{"formula": "amorphous In2O3", "case": "H atom (of a hydroxyl; nearest O at 1.001 and 1.64 Å; its O has In at 2.18 Å (which has 5 O), In at 2.19 Å (5 O), In at 2.29 Å (7 O)) at interstitial H (charge +1; as a hydroxyl; nearest metals In at 2.5 Å, In at 2.5 Å, In at 2.7 Å, In at 2.8 Å and In at 2.9 Å)", "xc": "r2SCAN meta-GGA", "remark": "such values missed their lab check, which had only other elements; a learned potential made the glass", "quadrupole coupling C_Q of ²H [MHz]": 0.185, "field-gradient asymmetry η": 0.06}
{"formula": "amorphous ternary oxide containing gallium and zinc in a mole ratio of 5 to 1", "case": "H atom (of a hydroxyl; nearest O at 0.974 and 2.14 Å; its O has Ga at 1.96 Å (which has 5 O), Ga at 2.02 Å (5 O), Ga at 2.30 Å (5 O)) at interstitial H (charge -1; as a hydroxyl; nearest metals Ga at 2.5 Å, Ga at 2.6 Å, Ga at 2.6 Å, Ga at 2.7 Å and Ga at 2.8 Å)", "xc": "HSE06 on r²SCAN geometries", "remark": "such values missed their lab check, which had only other elements; a learned potential made the glass; metals trap two of the electrons, and in HSE06 such forms are almost never as stable as charge +1", "quadrupole coupling C_Q of ²H [MHz]": 0.268, "field-gradient asymmetry η": 0.02}
{"formula": "amorphous In-Ga-Zn-O (In:Ga:Zn = 1:3:2)", "case": "H atom (of a hydroxyl; nearest O at 0.988 and 1.63 Å; its O has Ga at 1.91 Å (which has 5 O), Zn at 2.38 Å (5 O), In at 2.44 Å (4 O)) at interstitial H (charge -1; as a hydroxyl; nearest metals Ga at 2.4 Å, Ga at 2.5 Å, Zn at 2.6 Å, Zn at 2.7 Å and In at 2.8 Å)", "xc": "r2SCAN meta-GGA", "remark": "such values missed their lab check, which had only other elements; a learned potential made the glass; metals trap two of the electrons, and in HSE06 such forms are almost never as stable as charge +1", "quadrupole coupling C_Q of ²H [MHz]": 0.213, "field-gradient asymmetry η": 0.10}
{"formula": "amorphous In-Ga-Zn-O (In:Ga:Zn = 2:1:3)", "case": "H atom (of a hydroxyl; nearest O at 1.022 and 1.47 Å; its O has Zn at 1.98 Å (which has 4 O), Zn at 2.00 Å (4 O), Zn at 2.09 Å (4 O)) at interstitial H (charge +1; as a hydroxyl; nearest metals Zn at 2.3 Å, Zn at 2.3 Å, Zn at 2.7 Å, Zn at 2.7 Å and Ga at 2.8 Å)", "xc": "LAK on r²SCAN geometries", "remark": "such values missed their lab check, which had only other elements; a learned potential made the glass", "quadrupole coupling C_Q of ²H [MHz]": 0.142, "field-gradient asymmetry η": 0.09}
{"formula": "a-InGaZnO4 (cooling rate 270 K/ps)", "case": "H atom (neighbours Ga at 1.64 Å (which has 3 O), Zn at 1.77 Å (3 O); nearest O at 2.69 and 2.74 Å) at an O vacancy holding two H (charge +2; as one H on metal and a hydroxyl; the missing O was bonded to 2 Ga and 1 Zn; nearest metals Ga at 1.8 Å, Zn at 1.9 Å, Ga at 2.4 Å, In at 2.8 Å and Zn at 3.6 Å)", "xc": "HSE06 on r²SCAN geometries", "remark": "such values missed their lab check, which had only other elements; a learned potential made the glass; includes a lasting rearrangement of the glass", "quadrupole coupling C_Q of ²H [MHz]": 0.074, "field-gradient asymmetry η": 0.32}
{"formula": "amorphous In-Ga-Zn-O (In:Ga:Zn = 3:1:1)", "case": "H atom (of a hydroxyl; nearest O at 0.972 and 2.22 Å; its O has In at 2.24 Å (which has 5 O), In at 2.33 Å (6 O), In at 2.37 Å (6 O), Zn at 2.49 Å (5 O)) at interstitial H (charge +1; as a hydroxyl; nearest metals Zn at 2.5 Å, In at 2.7 Å, Zn at 2.7 Å, In at 2.8 Å and Zn at 2.8 Å)", "xc": "HSE06 on r²SCAN geometries", "remark": "such values missed their lab check, which had only other elements; a learned potential made the glass", "quadrupole coupling C_Q of ²H [MHz]": 0.279, "field-gradient asymmetry η": 0.03}
{"formula": "amorphous ternary oxide containing gallium and zinc in a mole ratio of 1 to 2", "case": "H atom (neighbours Zn at 1.64 Å (which has 3 O), Zn at 1.70 Å (4 O); nearest O at 2.65 and 2.77 Å) at interstitial H (charge -1; as H on metal; nearest metals Zn at 1.6 Å, Zn at 1.7 Å, Zn at 2.9 Å, Ga at 3.0 Å and Zn at 3.2 Å)", "xc": "HSE06 on r²SCAN geometries", "remark": "such values missed their lab check, which had only other elements; a learned potential made the glass; usually not the lowest form at this charge", "quadrupole coupling C_Q of ²H [MHz]": 0.065, "field-gradient asymmetry η": 0.33}
{"formula": "amorphous In-Ga-Zn-O (In:Ga:Zn = 1:1:2)", "case": "H atom (of a hydroxyl; nearest O at 0.978 and 2.27 Å; its O has Ga at 1.90 Å (which has 4 O), Zn at 2.07 Å (5 O)) at interstitial H (charge +1; as a hydroxyl; nearest metals Ga at 2.4 Å, Zn at 2.6 Å, Zn at 2.8 Å, Ga at 2.8 Å and In at 3.0 Å)", "xc": "r2SCAN meta-GGA", "remark": "such values missed their lab check, which had only other elements; a learned potential made the glass", "quadrupole coupling C_Q of ²H [MHz]": 0.261, "field-gradient asymmetry η": 0.04}
{"formula": "amorphous ternary oxide containing indium and gallium in a mole ratio of 3 to 1", "case": "H atom (neighbours In at 1.84 Å (which has 6 O), In at 2.00 Å (5 O); nearest O at 2.33 and 2.49 Å) at interstitial H (charge -1; as H on metal; nearest metals In at 1.8 Å, In at 2.0 Å, Ga at 2.8 Å, In at 3.0 Å and Ga at 3.7 Å)", "xc": "HSE06 on r²SCAN geometries", "remark": "such values missed their lab check, which had only other elements; a learned potential made the glass; usually not the lowest form at this charge", "quadrupole coupling C_Q of ²H [MHz]": 0.049, "field-gradient asymmetry η": 0.46}
{"formula": "amorphous In-Ga-Zn-O (In:Ga:Zn = 1:2:1)", "case": "H atom (neighbours Ga at 1.58 Å (which has 3 O); nearest O at 2.49 and 2.67 Å) at an O vacancy holding one H (charge -1; as H on metal; the missing O was bonded to 1 In and 2 Ga; nearest metals Ga at 1.9 Å, In at 2.5 Å, Ga at 2.7 Å, In at 3.0 Å and In at 3.6 Å)", "xc": "LAK on r²SCAN geometries", "remark": "such values missed their lab check, which had only other elements; a learned potential made the glass; metals trap two of the electrons, and in HSE06 such forms are almost never as stable as charge +1; includes a lasting rearrangement of the glass", "quadrupole coupling C_Q of ²H [MHz]": 0.071, "field-gradient asymmetry η": 0.04}
{"formula": "amorphous Ga2O3", "case": "H atom (neighbours Ga at 1.57 Å (which has 4 O); nearest O at 2.60 and 2.63 Å) at an O vacancy holding one H (charge -1; as H on metal; the missing O was bonded to 3 Ga; nearest metals Ga at 1.7 Å, Ga at 1.9 Å, Ga at 2.2 Å, Ga at 2.7 Å and Ga at 3.2 Å)", "xc": "LAK on r²SCAN geometries", "remark": "such values missed their lab check, which had only other elements; a learned potential made the glass; metals trap two of the electrons, and in HSE06 such forms are almost never as stable as charge +1", "quadrupole coupling C_Q of ²H [MHz]": 0.080, "field-gradient asymmetry η": 0.12}
{"formula": "amorphous In-Ga-Zn-O (In:Ga:Zn = 2:3:1)", "case": "H atom (of a hydroxyl; nearest O at 0.977 and 2.00 Å; its O has In at 2.14 Å (which has 5 O), In at 2.31 Å (6 O), In at 2.38 Å (6 O)) at an O vacancy holding two H (charge +2; as one H on metal and a hydroxyl; the missing O was bonded to 2 In, 1 Ga and 1 Zn; nearest metals Ga at 1.8 Å, In at 2.2 Å, Zn at 2.5 Å, In at 2.5 Å and In at 3.6 Å)", "xc": "r2SCAN meta-GGA", "remark": "such values missed their lab check, which had only other elements; a learned potential made the glass", "quadrupole coupling C_Q of ²H [MHz]": 0.259, "field-gradient asymmetry η": 0.07}
{"formula": "amorphous In-Ga-Zn-O (In:Ga:Zn = 3:1:2)", "case": "H atom (of a hydroxyl; nearest O at 0.973 and 2.39 Å; its O has Zn at 1.99 Å (which has 4 O), In at 2.16 Å (6 O), Ga at 2.30 Å (5 O)) at interstitial H (charge +1; as a hydroxyl; nearest metals Zn at 2.5 Å, In at 2.7 Å, Ga at 2.8 Å, Ga at 3.0 Å and In at 3.1 Å)", "xc": "HSE06 on r²SCAN geometries", "remark": "such values missed their lab check, which had only other elements; a learned potential made the glass; the structure isn't a minimum in HSE06", "quadrupole coupling C_Q of ²H [MHz]": 0.277, "field-gradient asymmetry η": 0.03}
{"formula": "amorphous ternary oxide containing indium and gallium in a mole ratio of 1 to 1", "case": "H atom (neighbours In at 1.78 Å (which has 4 O); nearest O at 2.69 and 2.78 Å) at an O vacancy holding two H (charge 0; as two H on metals; the missing O was bonded to 2 In and 1 Ga; nearest metals Ga at 1.9 Å, In at 2.1 Å, In at 2.2 Å, Ga at 3.6 Å and In at 3.7 Å)", "xc": "LAK on r²SCAN geometries", "remark": "such values missed their lab check, which had only other elements; a learned potential made the glass", "quadrupole coupling C_Q of ²H [MHz]": 0.052, "field-gradient asymmetry η": 0.04}
{"formula": "amorphous ternary oxide containing gallium and zinc in a mole ratio of 2 to 1", "case": "H atom (of a hydroxyl; nearest O at 0.984 and 1.91 Å; its O has Ga at 1.85 Å (which has 4 O), Ga at 1.97 Å (4 O)) at interstitial H (charge -1; as a hydroxyl; nearest metals Ga at 2.5 Å, Ga at 2.5 Å, Zn at 2.9 Å, Ga at 3.0 Å and Ga at 3.2 Å)", "xc": "HSE06 on r²SCAN geometries", "remark": "such values missed their lab check, which had only other elements; a learned potential made the glass; metals trap two of the electrons, and in HSE06 such forms are almost never as stable as charge +1; includes a lasting rearrangement of the glass", "quadrupole coupling C_Q of ²H [MHz]": 0.237, "field-gradient asymmetry η": 0.09}
{"formula": "amorphous In-Ga-Zn oxide (In:Ga:Zn = 4:2:3)", "case": "H atom (of a hydroxyl; nearest O at 0.989 and 1.73 Å; its O has Zn at 2.10 Å (which has 4 O), In at 2.16 Å (6 O), In at 2.25 Å (6 O)) at interstitial H (charge +1; as a hydroxyl; nearest metals Zn at 2.4 Å, Zn at 2.5 Å, Ga at 2.6 Å, In at 2.7 Å and In at 2.8 Å)", "xc": "LAK on r²SCAN geometries", "remark": "such values missed their lab check, which had only other elements; a learned potential made the glass", "quadrupole coupling C_Q of ²H [MHz]": 0.214, "field-gradient asymmetry η": 0.03}